Computed values

compound; functional; remark; total energy relative to the bulk m-phase (P21/c) [meV per cation]
bulk polar orthorhombic (Pmn21) HfO2; LDA on r²SCAN+rVV10 geometries; not checked against measurements; 101.0
bulk cubic (Fm-3m) ZrO2; LDA on r²SCAN+rVV10 geometries; not checked against measurements; 94.9